Computed values

At the HSE06 level, wurtzite AlN with Zn on 4.17% of the cation sites and Ge on 4.17% of the cation sites (stress-free, one quasi-random Al44Zn2Ge2N48 cell, single domain) (remark: not checked against measurements) shows an elastic constant C11 of 398 GPa, an elastic constant C12 of 139 GPa, an elastic constant C13 of 108 GPa, an elastic constant C33 of 381 GPa and an elastic constant C44 of 119 GPa.

According to r²SCAN, polar orthorhombic (Pca21) ZrO2 with In on 6.25% of the cation sites and compensating vacancies on 1.56% of the O sites (stress-free, one quasi-random Zr30In2O63 cell, single domain, axis 1 the long one and 3 along the polarization as counted from fluorite) (remark: not checked against measurements) has an elastic constant C11 of 339 GPa, an elastic constant C22 of 377 GPa, an elastic constant C33 of 380 GPa, an elastic constant C23 of 128 GPa, an elastic constant C13 of 104 GPa and an elastic constant C12 of 135 GPa.

According to LDA, polar orthorhombic (Pca21) ZrO2 with K on 6.25% of the cation sites and compensating vacancies on 4.69% of the O sites (no applied stress, random alloy modelled by one Zr30K2O61 SQS, single-domain, axis convention: 1 the longest axis, 3 parallel to P on the fluorite-referenced branch) (remark: not checked against measurements; a more distorted form of the stress-free polar phase is lower) has an elastic constant C11 of 354 GPa, an elastic constant C22 of 312 GPa, an elastic constant C33 of 315 GPa, an elastic constant C23 of 110 GPa, an elastic constant C13 of 118 GPa and an elastic constant C12 of 143 GPa.

According to r²SCAN, polar orthorhombic (Pca21) ZrO2 with Sc on 6.25% of the cation sites and F on 3.12% of the anion sites (stress-free, one quasi-random Zr30Sc2O62F2 cell, single domain, axis 1 the long one and 3 along the polarization as counted from fluorite) (remark: not checked against measurements) has an elastic constant C11 of 349 GPa, an elastic constant C22 of 379 GPa, an elastic constant C33 of 376 GPa, an elastic constant C23 of 125 GPa, an elastic constant C13 of 99 GPa and an elastic constant C12 of 133 GPa.

At the r2SCAN+rVV10 level, wurtzite AlN alloyed with Sc at 50% of the cation sites (fully relaxed, single Al24Sc24N48 SQS, single domain) shows an elastic constant C11 of 287 GPa, an elastic constant C12 of 167 GPa, an elastic constant C13 of 141 GPa, an elastic constant C33 of 124 GPa and an elastic constant C44 of 118 GPa.

At the r2SCAN+rVV10 level, wurtzite AlN alloyed with Sc at 37.5% of the cation sites (fully relaxed, single Al30Sc18N48 SQS, single domain) shows an elastic constant C11 of 305 GPa, an elastic constant C12 of 150 GPa, an elastic constant C13 of 138 GPa, an elastic constant C33 of 191 GPa and an elastic constant C44 of 101 GPa.

According to r²SCAN, wurtzite GaN alloyed with B at 12.5% of the cation sites (fully relaxed, single Ga42B6N48 SQS, single domain) (remark: not checked against measurements) has an elastic constant C11 of 387 GPa, an elastic constant C12 of 137 GPa, an elastic constant C13 of 106 GPa, an elastic constant C33 of 397 GPa and an elastic constant C44 of 107 GPa.

According to PBEsol, polar orthorhombic (Pca21) Hf0.5Zr0.5O2 with Ga on 12.5% of the cation sites and compensating vacancies on 3.12% of the O sites (no applied stress, random alloy modelled by one Hf14Zr14Ga4O62 SQS, single-domain, axis convention: 1 the longest axis, 3 parallel to P on the fluorite-referenced branch) (remark: not checked against measurements) has an elastic constant C11 of 305 GPa, an elastic constant C22 of 347 GPa, an elastic constant C33 of 353 GPa, an elastic constant C23 of 121 GPa, an elastic constant C13 of 94 GPa and an elastic constant C12 of 120 GPa.